Computed values

gas-phase dissociative electron attachment e⁻ + PdH(acac) → PdH⁻ + acac, acac: acetylacetonato / B2GP-PLYP-D3(BJ)//ωB97X-D3(BJ) (remark: not checked against measurements) / thermochemical threshold at 0 K: 1.39 eV
gas-phase ion-pair formation e⁻ + CH3C≡CH → CH3CC⁺ (rearranged) + H⁻ + e⁻, parent molecule: propyne / CCSD(T)//ωB97X-D3(BJ) (remark: not checked against measurements) / thermochemical threshold at 0 K: 13.62 eV
the gas-phase dissociative electron attachment e⁻ + InBr3(py) → InBr2(py) + Br⁻, py: pyridine / B2GP-PLYP-D3(BJ)//ωB97X-D3(BJ) (remark: not checked against measurements) / thermochemical threshold at 0 K: 0.27 eV
the gas-phase dissociative ionization e⁻ + CH2FBr → CH2Br⁺ + F + 2 e⁻ / CCSD(T)//ωB97X-D3(BJ) / thermochemical threshold at 0 K: 13.20 eV
gas-phase EI fragmentation MoCl<sub>3</sub>(NH<sub>2</sub>) + e⁻ → [MoCl<sub>2</sub>(NH<sub>2</sub>)]⁺ + Cl + 2e⁻ / CCSD(T)//ωB97X-D3(BJ) (remark: not checked against measurements) / thermochemical threshold at 0 K: 11.59 eV
the gas-phase dissociative ionization e⁻ + tBuBr → CH3CBr(CH2)CH3 + H⁺ + 2 e⁻, parent molecule: tert-butyl bromide / PBE0-D3(BJ)//ωB97X-D3(BJ) / thermochemical threshold at 0 K: 17.70 eV
the gas-phase dissociative electron attachment e⁻ + W(CO)5(N2) → W(CO)4(N2)⁻ + CO / B2GP-PLYP-D3(BJ)//ωB97X-D3(BJ) (remark: not checked against measurements) / thermochemical threshold at 0 K: 0.01 eV
gas-phase ion-pair formation e⁻ + Bi(OMe)2 → Bi(OMe)⁻ + OCH3⁺ (rearranged) + e⁻ / B2GP-PLYP-D3(BJ)//ωB97X-D3(BJ) (remark: not checked against measurements) / thermochemical threshold at 0 K: 8.20 eV
gas-phase ion-pair formation e⁻ + SnH2(thf) → SnH(thf)⁺ + H⁻ + e⁻, thf: tetrahydrofuran / ωB97M-V//ωB97X-D3(BJ) (remark: not checked against measurements) / thermochemical threshold at 0 K: 7.72 eV
gas-phase ion-pair dissociation e⁻ + TeO<sub>2</sub>Cl<sub>2</sub> → TeO<sub>2</sub>Cl⁺ (rearranged) + Cl⁻ + e⁻ / CCSD(T)//ωB97X-D3(BJ) (remark: not checked against measurements) / thermochemical threshold at 0 K: 8.21 eV
gas-phase dissociative electron attachment e⁻ + Si(OMe)3 → Si(OMe)2 + OCH3⁻ / B2GP-PLYP-D3(BJ)//ωB97X-D3(BJ) (remark: not checked against measurements) / thermochemical threshold at 0 K: 1.34 eV
gas-phase dissociative electron attachment e⁻ + nacnac → CH3NC(CH3)CHCCH3⁻ + NMe, parent molecule: the neutral radical of the N,N'-dimethyl-2,4-pentanediiminato ligand / r2SCAN-D4//ωB97X-D3(BJ) (remark: not checked against measurements) / thermochemical threshold at 0 K: 2.90 eV
the gas-phase ion-pair formation e⁻ + InMe(OiPr) → In(OiPr)⁺ + CH3⁻ + e⁻ / B2GP-PLYP-D3(BJ)//ωB97X-D3(BJ) (remark: not checked against measurements) / thermochemical threshold at 0 K: 8.86 eV
gas-phase EI fragmentation C<sub>2</sub>F<sub>5</sub>Br + e⁻ → [C<sub>2</sub>F<sub>5</sub>]⁺ + Br + 2e⁻, parent molecule: bromopentafluoroethane / ωB97M-V//ωB97X-D3(BJ) / thermochemical threshold at 0 K: 12.03 eV
gas-phase dissociative attachment (e + SnF<sub>2</sub>(NH<sub>2</sub>)<sub>2</sub> → NH<sub>2</sub>⁻ + SnF<sub>2</sub>(NH<sub>2</sub>)) / CCSD(T)//ωB97X-D3(BJ) (remark: not checked against measurements) / thermochemical threshold at 0 K: 2.46 eV
gas-phase dissociative ionization e⁻ + Ga(OMe)3 → Ga(OMe)2⁺ + OCH3 + 2 e⁻ / CCSD(T)//ωB97X-D3(BJ) (remark: not checked against measurements) / thermochemical threshold at 0 K: 11.24 eV
gas-phase dissociative electron attachment e⁻ + HfCpH → HfCp⁻ + H / PBE0-D3(BJ)//ωB97X-D3(BJ) (remark: not checked against measurements; a ground state's spin is unsure; a structure keeps a stray imaginary mode) / thermochemical threshold at 0 K: 2.52 eV
the gas-phase dissociative electron attachment e⁻ + Hf(EtCp)(NMe2)3 → Hf(EtCp)(NMe2)2 + NMe2⁻ / PBE0-D3(BJ)//ωB97X-D3(BJ) (remark: not checked against measurements) / thermochemical threshold at 0 K: 3.30 eV
gas-phase dissociative ionization e⁻ + AlH3(NHMe2) → AlH2(NHMe2)⁺ + H + 2 e⁻ / CCSD(T)//ωB97X-D3(BJ) (remark: not checked against measurements) / thermochemical threshold at 0 K: 9.05 eV
the gas-phase dissociative ionization e⁻ + Hf(NMe2)(OMe) → Hf(NMe2) + OCH3⁺ (rearranged) + 2 e⁻ / B2GP-PLYP-D3(BJ)//ωB97X-D3(BJ) (remark: not checked against measurements) / thermochemical threshold at 0 K: 12.44 eV
gas-phase dissociative electron attachment e⁻ + triaz → (CH3)2CHNNN + iPr⁻, parent molecule: the neutral radical of the 1,3-diisopropyltriazenido ligand / PBE0-D3(BJ)//ωB97X-D3(BJ) (remark: not checked against measurements) / thermochemical threshold at 0 K: 1.08 eV
gas-phase EI fragmentation ZrHF<sub>3</sub> + e⁻ → [ZrHF<sub>2</sub>]⁺ + F + 2e⁻ / PBE0-D3(BJ)//ωB97X-D3(BJ) (remark: not checked against measurements) / thermochemical threshold at 0 K: 14.41 eV
electron-induced dipolar dissociation of gaseous GaOBr into Br⁻ and GaO⁺ / ωB97M-V//ωB97X-D3(BJ) (remark: not checked against measurements; unsure, as CCSD(T) disagrees) / thermochemical threshold at 0 K: 9.57 eV
gas-phase negative ion formation via e⁻ + BHBr → BBr + H⁻ / ωB97M-V//ωB97X-D3(BJ) (remark: not checked against measurements) / thermochemical threshold at 0 K: 1.92 eV